Computed values

Task: estimate the r²SCAN result for a neutral Pb vacancy in Li8Pb3 in R-3m (site 6c at 0 0 0.45, Pb-rich).
Answer: unrelaxed defect formation energy 1.80 eV

Q: What does r²SCAN give for a neutral strontium vacancy defect (Vac_Sr) in Sn2Ni4Sr in I4/mcm (Sr-rich chemical potentials)?
A: The unrelaxed defect formation energy is 2.87 eV and the change in total magnetic moment is 0.0 Bohr magnetons.

Q: What does r²SCAN give for a neutral oxygen vacancy defect (Vac_O) in delta-bismuth triborate (4a position, fractional coordinates 0.21, 0.31, 0.54, oxygen-rich environment)?
A: The unrelaxed defect formation energy is 5.59 eV and the change in total magnetic moment is 0.0 Bohr magnetons.

Q: What does r²SCAN+rVV10 give for a neutral palladium vacancy defect (Vac_Pd) in orthorhombic palladium disulfide in Pbca (Pd-rich chemical potentials)?
A: The unrelaxed defect formation energy is 1.48 eV and the change in total magnetic moment is 0.0 Bohr magnetons.

Q: What does r²SCAN give for a neutral Ca vacancy in Ca6SnO8 in Fm-3m (Ca-rich)?
A: The unrelaxed defect formation energy is 10.38 eV and the change in total magnetic moment is 2 Bohr magnetons.

Q: What does r²SCAN give for a neutral zinc vacancy defect (Vac_Zn) in ZnMgSi2As4 in I-4 (Zn-rich chemical potentials)?
A: The unrelaxed defect formation energy is 3.10 eV.

Task: estimate the r²SCAN result for a neutral Ba vacancy in BaMg2Ge2 in I4/mmm (Ba-rich).
Answer: unrelaxed defect formation energy 3.12 eV

Q: What does r²SCAN give for a neutral Si vacancy in ZrSi2 in Cmcm (site 4c at 0 0.45 0.25, Si-rich)?
A: The unrelaxed defect formation energy is 1.39 eV and the change in total magnetic moment is 0.0 Bohr magnetons.

Task: estimate the r²SCAN result for a neutral indium vacancy defect (Vac_In) in GaIn3O6 in Ia-3 (In-rich chemical potentials).
Answer: unrelaxed defect formation energy 9.89 eV and change in total magnetic moment 1 Bohr magnetons

Task: estimate the r²SCAN result for a neutral Ta vacancy in TaB in Cmcm (Ta-rich).
Answer: unrelaxed defect formation energy 4.88 eV and change in total magnetic moment 0.0 Bohr magnetons

Task: estimate the r²SCAN result for a neutral Cu vacancy in TiCuSn in P63mc (Cu-rich).
Answer: unrelaxed defect formation energy 0.43 eV and change in total magnetic moment 0.1 Bohr magnetons

Q: What does r²SCAN give for a neutral niobium vacancy defect (Vac_Nb) in mu-Ni6Nb7 (Wyckoff position 6c at (0, 0, 0.35), Nb-rich limit)?
A: The unrelaxed defect formation energy is 2.52 eV.

Task: estimate the r²SCAN+rVV10 result for a neutral Sb vacancy in Al4SbAs3 in P-43m (Sb-rich).
Answer: unrelaxed defect formation energy 4.12 eV and change in total magnetic moment 1 Bohr magnetons

Q: What does r²SCAN give for a neutral nitrogen vacancy defect (Vac_N) in delta-tantalum nitride in Fm-3m (N-rich chemical potentials) (remark: Another defect let the crystal relax to a form that is 58 meV per atom lower, so the crystal is unstable at 0 K, and these numbers are for the undistorted form)?
A: The unrelaxed defect formation energy is 1.27 eV and the change in total magnetic moment is 0.0 Bohr magnetons.

Task: estimate the r²SCAN result for a neutral niobium vacancy defect (Vac_Nb) in monoclinic aluminum niobate in C2/m (Nb-rich chemical potentials).
Answer: unrelaxed defect formation energy 18.79 eV and change in total magnetic moment 1 Bohr magnetons

Task: estimate the r²SCAN result for a neutral rubidium vacancy defect (Vac_Rb) in rubidium neodymium tetraphosphate (RbNdP4O12) in C2/c (Rb-rich chemical potentials).
Answer: unrelaxed defect formation energy 6.31 eV and ΔM_tot (excluding 4f moments) 1 Bohr magnetons